Computed values

PBEsol on r²SCAN+rVV10 geometries gives a free-standing (112) film of 8 cation layers cut from tetragonal (P42/nmc) Hf0.5Zr0.5O2 (indexed on a 3.6 × 3.6 × 5.2 Å cell, Hf and Zr in alternate planes, at +3% biaxial strain, bare) (remark: not checked against measurements) an energy of the equally strained crystal that it was cut from relative to the bulk monoclinic (P21/c) phase without strain of 152.9 meV per cation.

HSE06 on r²SCAN+rVV10 geometries predicts that a free-standing (010) film of 6 cation layers cut from polar orthorhombic (Pca21) HfO2 (polar axis c, at +1.5% biaxial strain, bare) (remark: not checked against measurements) has an energy of the equally strained crystal that it was cut from relative to the bulk monoclinic (P21/c) phase without strain of 88.9 meV per cation.

one-shot HSE06 on r²SCAN+rVV10 orbitals and geometries predicts that a free-standing (100) slab of nonpolar orthorhombic (Pbcn) ZrO2 with 6 cation layers (indexed on a 5.0 × 5.6 × 5.2 Å cell, at +3% biaxial strain, bare) (remark: not checked against measurements) has an energy of the equally strained crystal that it was cut from relative to the bulk monoclinic (P21/c) phase without strain of 109.6 meV per cation.